Computed values

| Formula | Symmetry | Case | Theory | Remark | Result |
|---|---|---|---|---|---|
| wolframite-type GaTaO4 | - | - | MACE-MPA-0 (machine-learned potential) | - | lowest optical phonon at the zone centre (negative if imaginary) 106.8 cm⁻¹ |
| ordered Cd0.25Zn0.75Se0.25Te0.75 | Amm2 | ε_biax = +1% in the (010) plane, all other strains zero | GGA-PBEsol | without LO-TO splitting | highest zone-center phonon 190 cm⁻¹ |
| YHfB4 | P6/mmm | - | PET-OMat-S (machine-learned potential) | - | shear modulus (Hill average) 198.8 GPa; Young's modulus (Hill average) 445.9 GPa; elastic constant C11 473.8 GPa; elastic constant C12 27.68 GPa; elastic constant C13 97.51 GPa; elastic constant C33 376.2 GPa |
| H3SBr | R3m | -3% [1-100] uniaxial strain | HSE06+D3 | without LO-TO splitting | highest zone-center phonon 2256 cm⁻¹ |
| NbZrTi2N4 | Pmm2 | with the lattice vectors of HfZrTi2N4 | GGA-PBEsol | - | density of states within about 0.2 eV of the Fermi level 0.440 states/eV per atom |
| SrV2O6 | C2/m | ε_biax = +2.4% in the (010) plane, all other strains zero | r2SCAN+D3(BJ) | - | calculated band gap 2.96 eV |
| Ba2SrO3 | Immm | - | r²SCAN | - | electron effective mass 0.51 electron masses |
| Ba2HgO3 | R-3m | - | GGA-PBEsol | - | lowest optical phonon at the zone centre (negative if imaginary) 49.17 cm⁻¹ |
| Li2CuNi5 | I4/mmm | - | PET-OMat-S (machine-learned potential) | - | bulk modulus 130 GPa |
| LiTaIrAl | F-43m | +3% biaxial strain in the (001) plane | r²SCAN | - | volume 14.8 Å³ per atom |
| MgInAlO4 | R3m | - | PBEsol0 | - | calculated band gap 4.95 eV |
| Cu2ZnSnSeTe3 | Cm | - | AM05 | - | calculated band gap 0.00 eV |
| Cs4H4TeSSe2 | Cm | - | GGA-PBEsol | - | calculated smallest direct gap 2.592 eV |
| ordered Mg0.25Hg0.75O | Cmcm | - | r²SCAN | - | calculated band gap 0.69 eV |
| Sn3Si6C | Imm2 | +1% isotropic strain within the (001) plane | r²SCAN | - | volume 22.0 Å³ per atom |
| CdHfN2 | P3m1 | - | r2SCAN+rVV10 | - | formation energy -1.02 eV per atom |
| As2OSeS | P1 | -1.6% biaxial strain in the (010) plane | PET-MAD-S 1.6+D3(BJ) (machine-learned potential) | - | volume 21.1 Å³ per atom |
| YbHgSn | P63mc | +2% isotropic strain within the (0001) plane | r²SCAN | - | energy relative to the unstrained cell 7.969 meV/atom; mean in-plane stress, positive in tension 2.403 GPa |
| NiCu3Ag2 | P-3m1 | - | HSE | - | formation energy 0.16 eV per atom |
| Ir2NiAu2 | R-3m | - | LDA | doubtful: it includes the strain energy of another functional's geometry | formation energy 0.26 eV per atom |
| AlZn3 | Pm-3m | with the lattice vectors of AlPd3 | HISS | - | density of states within about 0.2 eV of the Fermi level 0.225 states/eV per atom; mean Fermi velocity 16.03 10⁵ m/s |
| CuZnIn | F-43m | with the lattice vectors of PtZnIn | r²SCAN | without LO-TO splitting | highest zone-center phonon 151 cm⁻¹ |
| Pb3SnTe4 | R-3m | - | TASK | doubtful | hole mass (harmonic mean over directions) 0.137 m_e |
| Pt3Rh | Pm-3m | P = 6 GPa | MS0 | - | volume 14.2 Å³ per atom |